r2SCAN+rVV10 run on NbWSe₄ (niobium tungsten selenide) in P6̄m2 finished: C11 = 175 GPa, C12 = 48.6 GPa, C13 = 10.6 GPa, C33 = 50.3 GPa, C44 = 12.0 GPa